DFT results

low quartz (silica), nearest-neighbor F_O–F_O pair, charge -1, spin 1/2, about C1 symmetry, nucleus: O with 2 Si at 1.60 to 1.61 Å, 3.31 Å from the atom with the most spin
functional: r2SCAN on HSE06 geometries
remark: this charge is never the stable one
nuclear quadrupole coupling constant of ¹⁷O: -5.50 MHz
Voronoi spin population of the atom: 0.040 electrons

monoclinic hafnium oxide (No. 14), nearest-neighbor N_O–C_O pair, charge +2, spin 1/2, on the O site with 3 Hf at a mean 2.08 Å and the O site with 3 Hf at a mean 2.08 Å, about C1 symmetry, nucleus: O with 4 Hf at 2.11 to 2.32 Å, 3.52 Å from the atom with the most spin
functional: r2SCAN on HSE06 geometries
nuclear quadrupole coupling constant of ¹⁷O: -0.71 MHz
Voronoi spin population of the atom: 0.012 electrons

anatase TiO2 (I41/amd), vacancy of Ti, charge -1, spin 1/2, about Cs symmetry, nucleus: O with 1 O at 1.31 Å and 1 Ti at 2.04 Å, part of the defect and with the most spin
functional: r2SCAN on HSE06 geometries
remark: this charge is never the stable one; the state is in doubt; the sign means little, as η is near 1
nuclear quadrupole coupling constant of ¹⁷O: 13.1 MHz

monoclinic gallium oxide, nearest-neighbor Vac_O–N_O pair, charge 0, spin 1/2, on the O site with 3 Ga at a mean 1.91 Å and the O site with 4 Ga at a mean 2.01 Å, about Cs symmetry, nucleus: O with 4 Ga at 1.88 to 2.07 Å, 1.88 Å from the atom with the most spin
functional: r2SCAN on HSE06 geometries
remark: this charge is never the stable one
nuclear quadrupole coupling constant of ¹⁷O: -2.38 MHz
Voronoi spin population of the atom: 0.043 electrons

monoclinic ZrO2 (P21/c), F on O's site next to interstitial H, charge +1, spin 1/2, on the O site with 3 Zr at a mean 2.09 Å, about C1 symmetry, nucleus: O with 4 Zr at 2.17 to 2.25 Å, 2.21 Å from the atom with the most spin
functional: r2SCAN on HSE06 geometries
remark: this charge is never the stable one
nuclear quadrupole coupling constant of ¹⁷O: -0.81 MHz
Voronoi spin population of the atom: 0.039 electrons

antiferrodistortive strontium titanate, Vac_Ti, charge -1, spin 1/2, about C1 symmetry, nucleus: O with 1 Ti at 1.76 Å and 4 Sr at 2.58 to 2.71 Å, 3.47 Å from the atom with the most spin
functional: r2SCAN on HSE06 geometries
remark: this charge is never the stable one; the state is in doubt; some of the distortion may be the host's own
nuclear quadrupole coupling constant of ¹⁷O: 1.82 MHz
Voronoi spin population of the atom: 0.013 electrons

InGaZnO4 (IGZO) (No. 10), P_O, Ga and Zn ordered in rows, charge +2, spin 1/2, on the O site with 2 Ga and 2 Zn at a mean 2.03 Å, about C1 symmetry, nucleus: O with 1 P at 1.61 Å and 1 In at 2.20 Å, 1.61 Å from the atom with the most spin
functional: PBEsol on HSE06 geometries
remark: this charge is never the stable one; the sign means little, as η is near 1
nuclear quadrupole coupling constant of ¹⁷O: -5.84 MHz

cubic indium oxide, nearest-neighbor Vac_In–Zn_In pair, charge -1, spin 1/2, on the In site with 6 O at a mean 2.18 Å and the In site with 6 O at a mean 2.19 Å, about C1 symmetry, nucleus: O with 1 O at 1.31 Å and 1 In at 2.35 Å, 1.31 Å from the atom with the most spin
functional: r2SCAN on HSE06 geometries
nuclear quadrupole coupling constant of ¹⁷O: -13.8 MHz
Voronoi spin population of the atom: 0.413 electrons

4H-silicon carbide (No. 186), nearest-neighbor O_i–P_Si pair, 4H polytype, charge 0, spin 1/2, on the hexagonal site of Si, about Cs symmetry, nucleus: O with 1 C at 1.41 Å and 1 P at 1.59 Å, part of the defect, 1.59 Å from the atom with the most spin
functional: r2SCAN on HSE06 geometries
remark: this charge is never the stable one
nuclear quadrupole coupling constant of ¹⁷O: -9.66 MHz
Voronoi spin population of the atom: 0.016 electrons

HfZrO4 (HZO) (No. 7), Si_Hf, polar orthorhombic phase, Hf and Zr in alternate (001) planes, charge +1, spin 1/2, about C1 symmetry, nucleus: O with 1 Hf at 2.04 Å, 1 Zr at 2.14 Å and 1 O at 2.31 Å, with the most spin
functional: r2SCAN on HSE06 geometries
nuclear quadrupole coupling constant of ¹⁷O: -10.9 MHz
Voronoi spin population of the atom: 0.669 electrons

ZrSiO4 (I41/amd), N on O's site, charge 0, spin 1/2, about Cs symmetry, nucleus: O with 1 Si at 1.63 Å and 2 Zr at 2.13 to 2.29 Å, 2.83 Å from the atom with the most spin, mean of 2 alike
functional: hybrid DFT (HSE06)
remark: the sign means little, as η is near 1
nuclear quadrupole coupling constant of ¹⁷O: -2.67 MHz
nuclear quadrupole coupling asymmetry η: 0.98

hafnon (hafnium silicate), nearest-neighbor H_i–Vac_O pair, charge -2, spin 1/2, about C1 symmetry, nucleus: O with 1 Si at 1.62 Å and 2 Hf at 2.09 to 2.27 Å, 2.27 Å from the atom with the most spin
functional: r2SCAN on HSE06 geometries
nuclear quadrupole coupling constant of ¹⁷O: -3.05 MHz
Voronoi spin population of the atom: 0.039 electrons

alpha-alumina, nearest-neighbor O_i–O_i pair, charge +2, spin 1, about C1 symmetry, nucleus: O with 1 O at 1.38 Å and 2 Al at 1.84 to 1.85 Å, part of the defect, 2.07 Å from the atom with the most spin
functional: r2SCAN on HSE06 geometries
nuclear quadrupole coupling constant of ¹⁷O: -15.9 MHz
Voronoi spin population of the atom: 0.231 electrons

rutile germanium dioxide (No. 136), Cu_Ge, charge -1, spin 1, about D2h symmetry, nucleus: O with 2 Ge at 1.84 Å and 1 Cu at 1.96 Å, 1.96 Å from the atom with the most spin, mean of 2 alike
functional: r2SCAN on HSE06 geometries
nuclear quadrupole coupling constant of ¹⁷O: 8.30 MHz
Voronoi spin population of the atom: 0.116 electrons

wurtzite ZnO (P63mc), As on O's site, charge +1, spin 1, about C1 symmetry, nucleus: O with 4 Zn at 1.94 to 2.00 Å, 3.2 Å from the atom with the most spin
functional: r2SCAN on HSE06 geometries
nuclear quadrupole coupling constant of ¹⁷O: -1.13 MHz
Voronoi spin population of the atom: 0.079 electrons

zinc-blende SiGe (F-43m), interstitial H next to interstitial O, an ordered alloy, charge 0, spin 1/2, about Cs symmetry, nucleus: O with 1 Si at 1.63 Å and 1 Ge at 1.85 Å, part of the defect, 2.6 Å from the atom with the most spin
functional: DD-PBE0 on HSE06 geometries
remark: this charge is never the stable one; the sign means little, as η is near 1
nuclear quadrupole coupling constant of ¹⁷O: -4.80 MHz

hexagonal lanthanum oxide (No. 164), Al_La, charge +1, spin 1/2, about Cs symmetry, nucleus: O with 4 La at 2.38 to 2.44 Å, 2.96 Å from the atom with the most spin, mean of 2 alike
functional: r2SCAN on HSE06 geometries
nuclear quadrupole coupling constant of ¹⁷O: -0.66 MHz
Voronoi spin population of the atom: 0.026 electrons